Computed values

GaInO4Zn in R3m, Br at the O position, ordered model, (1 Ga + 3 Zn)-coordinated O site, charge +1 by r²SCAN -> distance of the bromine atom from its nominal lattice position 0.34 Å